We ran WC on rhombohedral Bi (strained +1.5% in shear between [0001] and [11-20]) (remark: doubtful: the average over energy may be far from the value at the Fermi level itself, and can even change the other way) and found that its mean density of states in a window of roughly ±0.2 eV centred on E$_F$ is 0.083 states/eV per atom.